{"compound": "CdPbSe₂", "space_group": "P4mm, #99", "system": "at 1 gigapascals", "method": "r2SCAN+rVV10", "V/N [Å³/atom]": 26.7}
{"compound": "Ge2FeTaO6", "space_group": "P4/mmm", "method": "PET-OMat-S (machine-learned potential)", "V/N [Å³/atom]": 12.4}